Computed values

otherwise clean InAs(110), reaction C2H5* → C2H5(g) (desorption of a radical) at a surface In atom, a neighbouring As bears nothing, 1.57 nm² cell
functional: RPBE//r²SCAN+rVV10
remark: not checked against measurements
desorption energy: 0.49 eV

4H-SiC (P63mc), B on the Si site neighboring Ge on the Si site (B_Si–Ge_Si), 4H polytype, charge 0, spin 1/2, on the hexagonal site of Si and the hexagonal site of Si, about C1 symmetry, nucleus: Si with 4 C at 1.86 to 1.89 Å, 1.86 Å from the atom with the most spin, the higher in isotropic coupling's size of 2 such
functional: DD-PBE0 on HSE06 geometries
remark: the isotropic part lacks core polarization
isotropic ²⁹Si hyperfine coupling a: 24.0 MHz
axial ²⁹Si hyperfine coupling b (A∥ = a + 2b): 0.59 MHz

AlN, W on the Al site (W_Al), net spin 4 μB at charge -1 and 5 μB at charge -2
functional: HSE06
mass-weighted displacement ΔQ between the charge states (-1/-2): 4.82 amu^½ Å
largest displacement of an atom between the charge states (-1/-2): 0.32 Å

substrate-free (0001) slab of 6 cation planes cut from hexagonal La2O3 (space group P-3m1), indexed on a 3.9 × 3.9 × 6.1 Å cell, 2×2 cell, bare, doped with 2 N for O and 1 O vacancy per 53 Å² cell, dopants in the middle layers
functional: r²SCAN+rVV10
remark: not checked against measurements; the k-mesh can miss a band edge
ionisation energy (face with the higher vacuum level): 4.40 eV
ionisation energy (face with the lower vacuum level): 3.94 eV
electron affinity (face with the higher vacuum level): 2.07 eV
electron affinity (face with the lower vacuum level): 1.62 eV
calculated band gap (counting any surface states): 2.32 eV

homogeneous gas reaction HfF4 + SiCl3 → HfF3 + SiCl3F (abstraction route)
functional: PW6B95-D3(BJ)//ωB97X-D3(BJ)
remark: the same calculation in ωB97M-V missed its lab check on transition metals' reaction enthalpies; strong spin-orbit coupling is left out
reaction enthalpy at 298 K: 22.0 kJ/mol

amorphous In-Ga-Zn-O (In:Ga:Zn = 2:3:1), O atom (bonded to 3 Ga at 1.86 to 1.89 Å), defect-free, quenched sample 3
functional: HSE06 on r²SCAN geometries
remark: such values missed their lab check; a learned potential made the glass
quadrupole coupling C_Q of ¹⁷O: 5.33 MHz

cubic Y2O3, Ge on the Y site neighboring H in an interstitial position (Ge_Y–H_i), in its lowest form at each charge
functional: HSE06
remark: not checked against measurements
lowest principal value of the elastic dipole (positive if it expands the crystal) (charge +2, Fermi level at the valence band top): -8.2 eV
middle principal value of the elastic dipole (positive if it expands the crystal) (charge +2, Fermi level at the valence band top): -6.8 eV
highest principal value of the elastic dipole (positive if it expands the crystal) (charge +2, Fermi level at the valence band top): -2.9 eV

bare Si(001) slab with the (2×1) reconstruction, band of the bend of SiH bonded to three Si (2 modes per cell) at the reacting site after the step SiH2Cl2(g) → SiHCl2* + H* (at the two atoms of one dimer (bare Si and bare Si)), 2.4 nm² cell
functional: PBEsol
remark: not checked against measurements; the product may have lower forms
infrared intensity (per cell, field normal to the surface): 0.7 km/mol

reaction Ni(CH2CHCH2)(Cp)* → Ni(CH2CHCH2)* + (Cp)* on Al/Ni-terminated NiAl(110) precovered with 12.8 Al per nm², 0.94 nm² cell
functional: optB88-vdW//rev-vdW-DF2
remark: the same calculation in rev-vdW-DF2 missed its lab check on clean surfaces' barriers; the barrier may be far too high, as the path may not begin at the reactant's lowest pose; the saddle has no imaginary mode on a rigid slab; DFT didn't follow the whole path; it binds differently on the clean surface; the clean surface's value is doubtful
energy of the transition state less that on the clean surface, both relative to the gas: -1.61 eV

zinc-blende BP, Re on the B site (Re_B), with the pure elements as reservoirs
functional: r²SCAN with HSE06 band edges
remark: not checked against measurements
formation energy with Fermi level in mid gap: 4.16 eV
most stable charge with Fermi level in mid gap: 0.00 e

amorphous In-Ga-Zn oxide (In:Ga:Zn = 4:1:1), In atom (bonded to 5 O; 3.15 Å from the defect) at an O vacancy holding one H (charge -1; as H on metal; the missing O was bonded to 4 In; nearest metals In at 1.8 Å, In at 2.1 Å, In at 2.5 Å, In at 2.5 Å and Ga at 3.4 Å)
functional: r2SCAN
remark: not checked against measurements; a learned potential made the glass; it may ionize in a larger cell; metals trap two of the electrons, and in HSE06 such forms are almost never as stable as charge +1; without the cell's charged background, about 0.2 eV higher per unit of positive charge; with the core hole its sign may differ
initial-state In 1s binding-energy shift (relative to its element's mean in the defect-free film): 0.23 eV
initial-state In 1s binding-energy shift (relative to the same atom without the defect): 0.22 eV

3C-SiC (F-43m) with Zn on 1.56% of the Si sites (7.6×10²⁰ cm⁻³), periodic array of neutral dopants, at the undoped r2SCAN lattice, no spin-orbit coupling
functional: LAK on r²SCAN geometries
remark: not checked against measurements; the valence band edge is ill-defined
calculated mean energy of the second-lowest minority-spin impurity band in the gap (above the valence band edge): 0.55 eV
calculated bottom of the second-lowest minority-spin impurity band in the gap (above the valence band edge): 0.46 eV
calculated top of the second-lowest minority-spin impurity band in the gap (above the valence band edge): 0.64 eV
filling of the second-lowest minority-spin impurity band in the gap: 4 %
share on Zn of the second-lowest minority-spin impurity band in the gap: 16 %
share on Zn's neighbors of the second-lowest minority-spin impurity band in the gap: 38 %

ferroelectric orthorhombic HfO2, Ti on the Hf site neighboring a vacant O site (Ti_Hf–Va_O), charge -1, spin 1/2, on the O site with 4 Hf at a mean 2.18 Å, about C1 symmetry, nucleus: O with 3 Hf at 2.09 to 2.25 Å and 1 Ti at 2.13 Å, 2.13 Å from the atom with the most spin
functional: HSE06
remark: the electron may be partly the host's own
isotropic ¹⁷O hyperfine coupling a: 1.47 MHz
axial ¹⁷O hyperfine coupling b (A∥ = a + 2b): -2.52 MHz
quadrupole coupling eQVzz/h of ¹⁷O: -1.23 MHz
field-gradient asymmetry η: 0.58
net spin on the atom (in its Voronoi cell): 0.027 electrons
net p spin on the atom (in its PAW sphere): 0.003 electrons

pristine β-Si3N4(0001), surface Si atom (bonded to 3 N, and to F of the adsorbate; 0.2 Å below the adsorbate-free surface's top heavy atom) beside reacted CF4 (split into CF2 (on N) and 2 × F (on Si)), coverage 0.67 per nm²
functional: r²SCAN on r²SCAN+rVV10 geometries
remark: the surface is metastable, as it has a lower form; other products may be lower
Bader charge of Si (ground state): 3.11 e
Bader charge of Si (with the core hole, counting its charge): 3.13 e

sapphire (Al2O3), Ga on the Al site neighboring Cu in an interstitial position (Ga_Al–Cu_i), charge 0, spin 1/2, about C3 symmetry, nucleus: Al with 6 O at 1.84 to 1.99 Å, 3.35 Å from the atom with the most spin, mean of 3 alike
functional: DD-PBE0 on HSE06 geometries
remark: this charge is never the stable one; the isotropic part lacks core polarization
isotropic ²⁷Al hyperfine coupling a: 3.51 MHz
axial ²⁷Al hyperfine coupling b (A∥ = a + 2b): 0.33 MHz

gas-phase oxidative addition Ru(cod)(CO)2 + SiH2Cl2 → Ru(SiH2Cl)(cod)Cl(CO)2, cod: 1,5-cyclooctadiene
functional: ωB97M-V//ωB97X-D3(BJ)
Eckart tunneling factor at the highest transition state (100 °C): 1
Eckart tunneling factor at the highest transition state (200 °C): 1
Eckart tunneling factor at the highest transition state (300 °C): 1
Eckart tunneling factor at the highest transition state (400 °C): 1